crystal; space group; system; functional; remark; result
NiMoAl10; #149; -1.5% biaxial strain in the (0001) plane; AM05; -; atomic volume 14.6 Å³ per atom
Al2SeS; -; isolated sheet; CHGNet 0.3.0 (machine-learned potential); -; lowest zone-center optical phonon frequency (negative if imaginary) -35.03 cm⁻¹
TaW3C2N2; #25; +2% biaxial strain in the (001) plane; DFT-PBE; -; density of states within about 0.2 eV of the Fermi energy 0.226 states/eV per atom
InScAl2N4; P3m1; at 6 GPa; DFT (r2SCAN); -; "lowest zone-center optical phonon frequency (negative if imaginary) 82.41 cm⁻¹; ε∞ (isotropic average) 5.284"
AgZn3SbO6; #167; -; HSE06@PBE; -; theoretical electronic band gap 1.87 eV
cubic BaVO3; -; -; HSEsol; doubtful; net spin moment 0.20 Bohr magnetons per atom
Mo3S4Se2; -; isolated sheet, +0.5% biaxial strain in its plane; DFT (r2SCAN); doubtful; CBM depth below vacuum 4.64 eV
Zr3Ti4N7; #12; -0.8% uniaxial strain along [001]; DFT-PBE; -; theoretical electronic band gap 0.00 eV
Li2TaNbO6; #225; -; DFT-PBEsol; -; "lowest zone-center optical phonon frequency (negative if imaginary) -226.2 cm⁻¹; ε∞ (isotropic average) 5.743; directionally averaged long-wavelength refractive index 2.397; ne − no 0.000"
As2SeS2; -; isolated sheet, -2% biaxial strain in its plane; hybrid DFT (HSE06); -; VBM depth below vacuum 6.18 eV
GeSi2N4; #6; -; GFN1-xTB (tight binding); -; electron effective mass 0.89 mₑ
PdCoOS; #160; -; PBEsol+U; doubtful; density of states within about 0.2 eV of the Fermi energy 0.249 states/eV per atom
L21 FeCo2Si; -; -; DFT-PBEsol; -; atomic volume 10.8 Å³ per atom
Cu2AgF3; #164; -; DFT-PBEsol; -; "a 2.924 angstrom; cell length c 9.643 angstrom; calculated density 6.791 g/cm^3; nearest-neighbor distance averaged over all atoms 2.221 angstrom"
BaPbSn2O6; #121; -; DFT-PBE; -; formation enthalpy -1.77 eV per atom
TiSiO4; Cmmm; -0.75% biaxial strain in the (001) plane; DFT-PBEsol; -; "a 6.192 angstrom; b-axis lattice constant 6.247 angstrom; cell length c 2.798 angstrom; calculated density 4.294 g/cm^3; nearest-neighbor distance averaged over all atoms 1.818 angstrom; minimum first-shell distance around O 1.792 angstrom"